| crystal | space group | functional | bulk modulus [GPa] |
|---|---|---|---|
| Ru3Rh | P63/mmc | r2SCAN meta-GGA | 319 |
| Ni4SbAs3 | Pmmn | DFT (PBEsol) | 147 |